Q: What does r2SCAN give for the hafnium titanium chromium nitride Hf2TiCrN4 in P2/m, monoclinic?
A: The density of states within about 0.4 eV of the Fermi level is 0.373 states/eV per atom and the largest spin moment on one atom is 2.120 μB.

Q: What does PBEsol give for intermetallic NiCuAl2 in P4/mmm, tetragonal?
A: The formation energy is -0.47 eV/atom.